Computed values

crystal	space group	functional	result
Ta14W	P42/mnm	r2SCAN meta-GGA	resistivity times mean free path along worst axis 35.7 ×10⁻¹⁶ Ω m²
Nb12InSb3	Pmmm	r2SCAN meta-GGA	resistivity times mean free path along worst axis 20.9 ×10⁻¹⁶ Ω m²
Hf2PdZn3	#191	r2SCAN meta-GGA	resistivity times mean free path along worst axis 20.9 ×10⁻¹⁶ Ω m²
Au3Sn2Bi2	#12	r²SCAN+rVV10	resistivity times mean free path along worst axis 24.2 ×10⁻¹⁶ Ω m²
TaNb4Ga3	#140	r2SCAN meta-GGA	resistivity times mean free path along worst axis 34.9 ×10⁻¹⁶ Ω m²
WMo5	#65	r2SCAN meta-GGA	resistivity times mean free path along worst axis 7.63 ×10⁻¹⁶ Ω m²
Ca3AgC	#2	r2SCAN meta-GGA	resistivity times mean free path along worst axis 42.2 ×10⁻¹⁶ Ω m²
Sc2ZrRh3	#123	r2SCAN meta-GGA	resistivity times mean free path along worst axis 11.8 ×10⁻¹⁶ Ω m²
Hf3NiRhPdAl3	P-6	r2SCAN meta-GGA	resistivity times mean free path along worst axis 107 ×10⁻¹⁶ Ω m²
Zr9Ni11	#87	r2SCAN meta-GGA	resistivity times mean free path along worst axis 26.6 ×10⁻¹⁶ Ω m²
Ni2AlSi	#194	r2SCAN meta-GGA	resistivity times mean free path along worst axis 16.4 ×10⁻¹⁶ Ω m²
Mo2NiP3	#12	r2SCAN meta-GGA	resistivity times mean free path along worst axis 28.5 ×10⁻¹⁶ Ω m²
Ca4AgAl	P4/mmm	r2SCAN meta-GGA	resistivity times mean free path along worst axis 16.3 ×10⁻¹⁶ Ω m²
Rh2TaGe	#63	r2SCAN meta-GGA	resistivity times mean free path along worst axis 46.5 ×10⁻¹⁶ Ω m²
Nb2Se2S	#11	r2SCAN meta-GGA	resistivity times mean free path along worst axis 113 ×10⁻¹⁶ Ω m²
Mg3Cu8Ge	#160	r2SCAN meta-GGA	resistivity times mean free path along worst axis 14.5 ×10⁻¹⁶ Ω m²
Sr3Nb2MoO9	#164	r²SCAN+U	resistivity times mean free path along worst axis 48.8 ×10⁻¹⁶ Ω m²; spin polarisation of current -100 %
Sc3Ni4Zn	#166	r2SCAN meta-GGA	resistivity times mean free path along worst axis 9.30 ×10⁻¹⁶ Ω m²
PrAgSb2	#129	r²SCAN+rVV10	resistivity times mean free path along worst axis 122 ×10⁻¹⁶ Ω m²
La5AlTe4	#87	r²SCAN+rVV10	resistivity times mean free path along worst axis 33.2 ×10⁻¹⁶ Ω m²
ScZrPdAu	#25	r2SCAN meta-GGA	resistivity times mean free path along worst axis 25.0 ×10⁻¹⁶ Ω m²
HfTiPt2	#38	r2SCAN meta-GGA	resistivity times mean free path along worst axis 28.3 ×10⁻¹⁶ Ω m²
Ti2Rh5Ir	#55	r2SCAN meta-GGA	resistivity times mean free path along worst axis 9.71 ×10⁻¹⁶ Ω m²
Hf3CoCu2Al3	#189	r2SCAN meta-GGA	resistivity times mean free path along worst axis 22.0 ×10⁻¹⁶ Ω m²